{"formula": "CdYbGe", "sg": "P-62m", "xc": "DFT-r2SCAN", "distance between the nearest cadmium and germanium atoms [Å]": 2.76, "distance between the nearest ytterbium and germanium atoms [Å]": 3.02}